First-principles data

| Compound | Case | Method | Remark | Result |
|---|---|---|---|---|
| CH4 adsorbed on Rh(211) | - | rev-vdW-DF2 | this method missed its lab check | adsorption energy E_ads (negative = bound) -0.24 eV |
| pyrrole adsorbed on 4H-SiC(0001), with one OH on each top Si atom | coverage 1.02 per nm², intact | r²SCAN+rVV10 | not checked against measurements; an idealized termination | adsorption energy (negative if bound) -0.47 eV |
| Mo(C6H6)2 adsorbate on non-crystalline Al2O3 with an areal density of 7.2 OH groups per nm² | molecularly adsorbed at 0.90 per nm² | rev-vdW-DF2//r²SCAN+rVV10 | not checked against measurements; one small patch, and a learned potential made the glass; the surface is metastable, as it has a lower form | adsorption energy (negative if bound) -0.81 eV |
| HO2 adsorbate on the (101) surface of α-cristobalite SiO2 with a single silanol coverage of 4.9 per nm² | molecularly adsorbed at 0.61 per nm² | HSE06-D3//r²SCAN+rVV10 | the same calculation in r2SCAN+rVV10 missed its lab check | adsorption energy (negative if bound) -0.71 eV |
| O2 adsorbed on Si-terminated IrSi(011) (axes b < a < c) | - | optB88-vdW//rev-vdW-DF2 | the same calculation in rev-vdW-DF2 missed its lab check; some starts fell apart, so it may be short-lived | adsorption energy E_ads (negative = bound) -2.35 eV; E_form using H2O gas and H2 gas as references 2.42 eV |
| tricarbonyl(2,3-dimethylbutadiene)ruthenium adsorbed on Mo(110), with half a layer of O in threefold hollows (2×1) | molecularly adsorbed at 0.89 per nm² | r²SCAN+rVV10 | not checked against measurements; at best metastable, as a reacted form is lower in r2SCAN+rVV10 | adsorption energy (negative if bound) -1.68 eV |
| Zr(NMe2)4 adsorbed on bare Ir(111) | molecularly adsorbed at 0.98 per nm² | rev-vdW-DF2 | the same calculation in r2SCAN+rVV10 missed its lab check | adsorption energy (negative if bound) -3.51 eV |
| Si(nPr)(OMe)3 adsorbed on Si(100)-(2×1), with one Cl on each dimer atom | molecularly adsorbed at 0.42 per nm² | ωB97M-V//r²SCAN+rVV10 | not checked against measurements | adsorption energy (negative if bound) -0.55 eV |
| V(NMe2)4 adsorbed on bare Cu(111) | coverage 1.14 per nm², intact | rev-vdW-DF2 | the same calculation in r2SCAN+rVV10 missed its lab check | adsorption energy (negative if bound) -0.71 eV |
| ZnEt2 adsorbed on fluorinated bixbyite In2O3(111), with 3.4 bridging F per nm² | coverage 0.56 per nm², intact | HSE06-D3//r²SCAN+rVV10 | not checked against measurements; at best metastable, as a reacted form is lower in r2SCAN+rVV10; a bond of the surface opens | adsorption energy (negative if bound) -1.28 eV |
| CF3 adsorbed on bare W(110) | coverage 0.88 per nm², intact | vdW-DF2 | the same calculation in r2SCAN+rVV10 missed its lab check; at best metastable, as a reacted form is lower in r2SCAN+rVV10 | adsorption energy (negative if bound) -2.29 eV |
| InCl3 adsorbed on the hydroxylated monoclinic HfO2 (-111) surface (2.3 terminal OH/nm² and 2.3 bridging OH/nm²) | molecularly adsorbed at 0.76 per nm² | HSE06-D3//r²SCAN+rVV10 | not checked against measurements; counts from the monomer, though the vapour can be largely dimers | adsorption energy (negative if bound) -2.94 eV |
| GaEt3 adsorbed on Ge(100)-(2×1), with one H on each dimer atom | molecularly adsorbed at 0.78 per nm² | ωB97M-V//r²SCAN+rVV10 | not checked against measurements | adsorption energy (negative if bound) -0.74 eV |
| RuO4 adsorbate on a bare α-MoO3(010) slab | molecularly adsorbed at 0.77 per nm² | RPBE-D3//r²SCAN+rVV10 | not checked against measurements | adsorption energy (negative if bound) -0.32 eV |
| methanol molecule adsorbed on the clean (10-10) surface of GaN | molecularly adsorbed at 1.01 per nm² | ωB97M-V//r²SCAN+rVV10 | not checked against measurements; at best metastable, as a reacted form is lower in r2SCAN+rVV10 | adsorption energy (negative if bound) -1.24 eV |
| Ti(OMe)4 adsorbed on hydroxylated monoclinic ZrO2(-111), with 4.5 bridging OH per nm² | molecularly adsorbed at 0.75 per nm² | r²SCAN+rVV10 | not checked against measurements; counts from the monomer, though the vapour can be largely dimers; a bond of the surface opens | adsorption energy (negative if bound) -3.58 eV |